First-principles data

Task: estimate the PBEsol result for Y2Sc2InGa2N7 (#44) (ε_biax = +2% in the (010) plane).
Answer: me* 0.36 m0

Q: What does PET-MAD-S 1.6 (machine-learned potential) give for AlTaO4 (#12) (uniaxial strain ∥ [010]: +3%)?
A: The ΔE vs. the undeformed cell is 9.399 meV/atom and the longitudinal stress in uniaxial tension (+) or compression (−) is 8.497 GPa.

Q: What does PBE+D3(BJ) give for HfSiTe (P4/nmm) (+3% uniaxial strain along [110], other dimensions held)?
A: The DOS near EF (about ±0.2 eV) is 0.176 states/eV per atom, the ΔE vs. the undeformed cell is 12.07 meV/atom and the longitudinal stress in uniaxial tension (+) or compression (−) is 5.895 GPa.

Task: estimate the PBEsol result for AlBiFe2O6 (#146).
Answer: calculated band-gap energy 0.0 eV